DFT results

Within PET-OMAD-S (machine-learned potential), hafnium vanadium tantalum carbide (HfV2TaC4) [Pmm2, No. 25] is found to have a bulk modulus B_0 of 271 GPa.